Calculated properties

r²SCAN+D3(BJ) gives MgSiO3 post-perovskite (space group Cmcm) (+2.4% uniaxial strain along [100]) an energy relative to the unstrained cell of 8.294 meV/atom and a uniaxial stress, positive in tension of 13.99 GPa.

DFT-PBEsol predicts that Nb$_{2}$MoO$_{8}$ (space group Cmm2) (ε$_{biax}$ = +3% in the (001) plane, all other strains zero) (remark: doubtful: two programs disagree under PBEsol) has an energy relative to the unstrained cell of 36.55 meV/atom.